Computed values

reaction SiF* + H* → HF* + Si* on Ir(111)
functional: optB88-vdW//rev-vdW-DF2
remark: the same calculation in rev-vdW-DF2 missed its lab check
activation barrier from the separately adsorbed reactants: 2.34 eV

the reaction Al(C2H5)2* + TiBr4* → Al(C2H5)2Br* + TiBr3* on Al-terminated Al3Ti(110)
functional: optB88-vdW//rev-vdW-DF2
remark: the same calculation in rev-vdW-DF2 missed its lab check; the program warned about an electronic state; a reactant or product has no intact minimum
activation barrier from the separately adsorbed reactants: 0.33 eV

the reaction N2H4* + Cl* → NH2NH* + HCl* on Mo(110)
functional: optB88-vdW//rev-vdW-DF2
remark: the same calculation in rev-vdW-DF2 missed its lab check; only an estimate, as no saddle converged
activation barrier from the separately adsorbed reactants: 2.07 eV

the reaction CHCHCCHO* + O* → CHCHCCO* + OH* on Ru(10-15)
functional: r2SCAN+rVV10//rev-vdW-DF2
remark: the same calculation in rev-vdW-DF2 missed its lab check
activation barrier from the separately adsorbed reactants: 1.96 eV

the reaction CH* + O* → OH* + C* on Rh(211)
functional: optB88-vdW//rev-vdW-DF2
remark: the same calculation in rev-vdW-DF2 missed its lab check
activation barrier from the separately adsorbed reactants: 1.03 eV

surface reaction Pt(CH$_2$CHCH$_2$)$_2$(ads) + H(ads) → Pt(CH$_2$CHCH$_2$)(ads) + CH$_3$CHCH$_2$(ads) on Si-terminated PtSi(011) (lattice parameters b < a < c)
functional: RPBE//rev-vdW-DF2
remark: the saddle is only one stage's, and another may be higher; DFT didn't follow the whole path
activation barrier from the separately adsorbed reactants: 1.94 eV

AlH(CH$_3$)$_2$Cl* + Ti(CH$_3$)Cl$_2$* -> Al(CH$_3$)$_2$Cl* + TiH(CH$_3$)Cl$_2$* on γ-TiAl(110) with Al termination
functional: RPBE//rev-vdW-DF2
remark: a bond is so stretched that an adsorbate may be little more than its pieces; may include the slab's own magnetism; the saddle is only one stage's, and another may be higher; the barrier may be far too high, as the path may not begin at the reactant's lowest pose; the path may not begin at the reactant's pose; DFT didn't follow the whole path
activation barrier from the separately adsorbed reactants: 0.62 eV

the reaction MoF2* + H* → MoF* + HF* on Si-terminated hexagonal MoSi2(10-11)
functional: RPBE//rev-vdW-DF2
remark: the saddle is only one stage's, and another may be higher; DFT didn't follow the whole path
activation barrier from the separately adsorbed reactants: 0.91 eV